First-principles data

| Crystal | Space group | Case | Theory | Remark | Result |
|---|---|---|---|---|---|
| (11$\bar{2}$0) VHf$_{2}$TaC$_{4}$ surface | No. 166 | 7.9 Å slab | LDA | - | workfunction 4.09 eV |
| (001) Ni$_{5}$Ga$_{6}$ surface | No. 71 | 11.9 Å slab | HSE | doubtful: it includes the strain energy of another functional's geometry | surface energy γ 1.28 J/m^2 |